Computed values

| compound | symmetry | case | functional | remark | result |
|---|---|---|---|---|---|
| monoclinic In₄AlPSb₄ | Cm | neutral In-site vacancy (VIn) (site 3 of 4), 30-atom cell, from the pure elements | r²SCAN+D4+SOC | doubtful: it includes the strain energy of another functional's geometry | formation energy 2.68 eV |
| (101)-oriented scheelite-type SrWO₄ surface | - | 4.9 Å film | DFT-r2SCAN | - | calculated band gap Eg 5.60 eV |